First-principles data

r2SCAN meta-GGA gives K$_{3}$Tl(IO$_{3}$)$_{6}$ [No. 2] a d$_{NN}$(I–O) of 1.79 Å, a d$_{NN}$(Tl–O) of 2.21 Å and a d$_{NN}$(K–O) of 2.68 Å.
r2SCAN+rVV10 predicts that Rb$_{2}$AgRhCl$_{6}$ [No. 225] has a d$_{NN}$(Rh–Cl) of 2.36 Å, a d$_{NN}$(Ag–Cl) of 2.62 Å and a d$_{NN}$(Rb–Cl) of 3.53 Å.
r2SCAN+U predicts that Mn$_{3}$O$_{5}$ [No. 2] has a d$_{NN}$(Mn–O) of 1.86 Å.
r2SCAN+rVV10 predicts that KIn3Br4 [P2/c] has a d$_{NN}$(In–Br) of 2.93 Å and a d$_{NN}$(K–Br) of 3.22 Å.